Computed values

Formula; Space group; Method; Formation energy from the elements [eV atom⁻¹]
TiNbCN; R3m; PET-OMat-S (machine-learned potential); -1.07